{"compound": "α-cristobalite SiO2(101) with 4.9 Q³ silanols/nm²", "system": "N atom (in C4H13HfN2O; bonded to 2 C and Hf; one of 2 alike) of the adsorbed product of the step O-Hf(C5H5)(NMe2)2* + H2O → O-Hf(NMe2)2(OH)* + CpH (earlier: HfCp(NMe2)3 binds at O-H and loses NMe2 as HNMe2), coverage 0.61 per nm²", "method": "r2SCAN on r2SCAN+rVV10 geometries", "remark": "the product may have lower forms", "ground-state Bader charge of N [e]": -1.28, "final-state Bader charge of N, including the core-hole charge [e]": -1.19, "Bader electrons gained by the adsorbate upon core-hole creation (overestimates the charge transfer)": 0.13}
{"compound": "β-Si3N4(0001) surface with 6.0 NH2 and 6.0 NH groups per nm²", "system": "N atom (in C4H15HfN4; bonded to 2 H and N; accepting an H bond from N) of the adsorbed product of the step N-Hf(NMe2)3* + N2H4 → N-Hf(NMe2)2(NHNH2)* + HNMe2 (earlier: Hf(NMe2)4 binds at N-H and loses NMe2 as HNMe2), coverage 0.67 per nm²", "method": "r2SCAN on r2SCAN+rVV10 geometries", "remark": "the product may have lower forms", "ground-state Bader charge of N [e]": -0.80, "final-state Bader charge of N, including the core-hole charge [e]": -0.94, "Bader electrons gained by the adsorbate upon core-hole creation (overestimates the charge transfer)": 0.15}
{"compound": "Ru(0001)-(2×2) with 0.25 ML of O in hcp sites", "system": "N atom (bonded to N and O) of intact adsorbed N2O, coverage 0.99 per nm²", "method": "r2SCAN on r2SCAN+rVV10 geometries", "remark": "at best metastable, as a reacted form is lower", "ground-state Bader charge of N [e]": 0.05, "final-state Bader charge of N, including the core-hole charge [e]": -0.40, "Bader electrons gained by the adsorbate upon core-hole creation (overestimates the charge transfer)": 0.98}
{"compound": "α-GaN", "system": "point defect Zn_Ga, charge -1", "method": "r²SCAN", "4-atom average of the N net atomic charge (Bader) at 2.0 Å from the defect center [e]": -1.60, "11-atom average of the Ga net atomic charge (Bader) at 3.2 Å from the defect center [e]": 1.61}